Computed values

aqueous [TaF2(OH)4]⁻, octahedral, singlet | ωB97M-V/SMD//B3LYP-D4 with no outer waters | lowest Ta–F Wiberg bond index 0.59 | maximum Ta–F bond order (Wiberg) 0.62 | smallest WBI between Ta and coordinated OH⁻ 0.76 | maximum Ta–OH Wiberg bond index 0.84